Calculated properties

intermetallic PdCuSn$_8$ (C222), ε_[100] = -2.4%, uniaxial / PBE (remark: doubtful) / energy relative to the unstrained structure 1.907 meV per atom
aluminum scandium oxide AlSc$_3$O$_6$ (R3), ε_[0001] = +3%, uniaxial / PBE / energy relative to the unstrained structure 6.339 meV per atom / longitudinal stress in uniaxial tension (+) or compression (−) 6.355 GPa
ordered Hf$_{0.5}$Zr$_{0.5}$NbO$_4$ (Amm2), ε$_{biax}$ = +2% in the (001) plane / PET-MAD-S 1.6 (machine-learned potential) / energy relative to the unstrained structure 15.28 meV per atom / average in-plane stress (tensile positive) 11.16 GPa
ordered Ge$_{0.4}$Si$_{0.6}$ (Imm2), ε_[001] = -0.5%, uniaxial / Tersoff (force field) / energy relative to the unstrained structure 0.166 meV per atom / longitudinal stress in uniaxial tension (+) or compression (−) -0.510 GPa
ordered Mg$_{0.5}$Zn$_{0.5}$O (P3m1), ε$_{biax}$ = +1% in the (0001) plane / rigid-ion Morse (force field) / energy relative to the unstrained structure 1.019 meV per atom / average in-plane stress (tensile positive) 1.324 GPa
Zr$_2$CN (R$\bar{3}$m), ε$_{biax}$ = +1.5% in the (0001) plane / PET-OMAD-S (machine-learned potential) / energy relative to the unstrained structure 7.426 meV per atom / average in-plane stress (tensile positive) 6.380 GPa
Bi$_2$Te$_2$Se, freestanding sheet, ε$_{biax}$ = -2% in plane / PET-OMat-S+D3(BJ) (machine-learned potential) / energy relative to the unstrained structure 5.626 meV per atom / mean in-plane stress (σ$_{xx}$ + σ$_{yy}$)/2 (negative in compression) -1.463 N/m
lanthanum manganese iron oxide La$_2$MnFeO$_6$ (R$\bar{3}$), ε_[0001] = +1%, uniaxial / PET-OMat-S (machine-learned potential) (remark: not the ground state) / energy relative to the unstrained structure 0.747 meV per atom / longitudinal stress in uniaxial tension (+) or compression (−) 1.925 GPa
ordered Cd$_{0.25}$Zn$_{0.75}$Se (P$\bar{4}$3m), ε$_{biax}$ = +1.6% in the (001) plane / MACE-MPA-0 (machine-learned potential) / energy relative to the unstrained structure 2.123 meV per atom / average in-plane stress (tensile positive) 0.836 GPa
Si4C3Ge (Pm), +2% biaxial strain in the (001) plane / PET-MAD-S 1.6 (machine-learned potential) / energy relative to the unstrained structure 11.54 meV per atom / average in-plane stress (tensile positive) 7.117 GPa
In$_4$Al$_2$As$_3$Sb$_3$ (P3m1), ε = +1.6% along [11$\bar{2}$0], all other strain components zero / PBEsol / energy relative to the unstrained structure 1.984 meV per atom / longitudinal stress in uniaxial tension (+) or compression (−) 1.377 GPa
Li$_2$ClF (P4/mmm), ε_[100] = +1.5%, uniaxial / PBE / energy relative to the unstrained structure 0.461 meV per atom / longitudinal stress in uniaxial tension (+) or compression (−) 1.045 GPa